First-principles data

Crystal & Space group & System & Theory & Peak relaxation-time-normalized power factor at 300 K [×10¹⁰ W/(m K² s)] & Peak relaxation-time-normalized power factor at 600 K [×10¹⁰ W/(m K² s)] & Peak relaxation-time-normalized power factor at 900 K [×10¹⁰ W/(m K² s)] \\
\hline
wadsleyite (Mg2SiO4) & Imma & holes & HSE06+SOC & 16 & 18 & 18 \\